DFT results

When interstitial Zn diffusion in NiSi2 [Fm-3m] is calculated with optB86b-vdW on r2SCAN geometries (remark: not checked against measurements), the migration barrier (in all three dimensions) is 1.01 eV and the solution energy at the highest saddle (against bulk Zn) is 4.34 eV. When diffusion of the pair of substitutional Co and a vacancy on Si sites along the (131) twin boundary in C54 TiSi2 (with a the shortest axis and c the longest) is calculated with RPBE (remark: not checked against measurements), the migration barrier (along [10-1]) is 1.63 eV, the migration barrier (in the plane, perpendicular to [10-1]) is 1.63 eV, the migration barrier in the easiest direction minus the bulk's is 0.88 eV and the migration barrier in the easiest direction minus the bulk's, plus the segregation energy is -1.12 eV. When interstitial Rh diffusion in MoSi2 [I4/mmm] is calculated with PBEsol on r2SCAN geometries (remark: not checked against measurements), the migration barrier (within the (001) plane) is 3.05 eV and the upper bound on the migration barrier (in all three dimensions) is 3.55 eV. We ran PBEsol on r2SCAN geometries on interstitial In diffusion in Ni3Si [Pm-3m] (remark: not checked against measurements; a lower, disordered structure isn't counted) and found that its migration barrier (in all three dimensions) is 2.06 eV and its solution energy at the highest saddle (against bulk In) is 7.15 eV. When vacancy-assisted Sn migration in NbN [P-6m2] (on Nb's site, paired with a vacancy of Nb) is calculated with RPBE on r2SCAN geometries (remark: not checked against measurements; activation energies built on it missed their lab check), the migration barrier (within the (001) plane) is 3.08 eV, the upper bound on the migration barrier (in all three dimensions) is 3.22 eV and the top of the highest hop in which the guest moves (above the lowest guest-vacancy pair) is 1.20 eV. When Si migration by the interstitial mechanism in zinc-blende GaAs [F-43m] (path: the lowest for long-range travel, charge 0) is calculated with DFT-r2SCAN, the migration barrier is 0.75 eV. When Ge migration by the interstitial mechanism in V2AlC [P63/mmc] is calculated with DFT-r2SCAN (remark: not checked against measurements), the migration barrier (within the (001) plane) is 0.23 eV, the upper bound on the migration barrier (in all three dimensions) is 5.58 eV and the solution energy at the highest saddle (against bulk Ge) is 3.86 eV. We ran RPBE on r2SCAN geometries on La migration by the vacancy mechanism in TaSi2 [P6222] (on Si's site, paired with a vacancy of Si) (remark: not checked against measurements; activation energies built on it missed their lab check) and found that its migration barrier (along [001]) is 2.86 eV, its upper bound on the migration barrier (in all three dimensions) is 3.33 eV and its top of the highest hop in which the guest moves (above the lowest guest-vacancy pair) is 2.85 eV. When vacancy-assisted Ca migration in AlSc [Pm-3m] (on Sc's site, paired with a vacancy of Sc) is calculated with RPBE on r2SCAN geometries (remark: not checked against measurements; the whole cell distorts, so it may depend on the cell's size; an upper bound; activation energies built on it missed their lab check), the migration barrier (in all three dimensions) is 1.53 eV and the top of the highest hop in which the guest moves (above the lowest guest-vacancy pair) is 1.10 eV. We ran DFT-r2SCAN on interstitial Mg diffusion in TaN [P-62m] (remark: not checked against measurements) and found that its migration barrier (along [001]) is 0.77 eV and its migration barrier (in all three dimensions) is 0.88 eV. When Zn migration by the vacancy mechanism in θ-Al2O3 [C2/m] (path: the lowest for long-range travel along one line, on Al's site, paired with a vacancy of Al, charge -4) is calculated with DFT-PBEsol (remark: the pair may not be bound; not checked against measurements), the migration barrier is 2.44 eV. We ran PBEsol on r2SCAN geometries on vacancy-assisted Cd migration in VN [P-6m2] (on N's site, paired with a vacancy of N) (remark: not checked against measurements; a structure wasn't relaxed in its final electronic state; an upper bound; activation energies built on it missed their lab check) and found that its migration barrier (within the (001) plane) is 3.49 eV, its upper bound on the migration barrier (in all three dimensions) is 4.03 eV and its top of the highest hop in which the guest moves (above the lowest guest-vacancy pair) is 1.68 eV.